{"compound": "Rb2Na", "space_group": "#164", "method": "LDA", "remark": "doubtful: it includes the strain energy of another functional's geometry", "energy of mixing from Rb and Na in the Im-3m structure [meV/atom]": 20.64}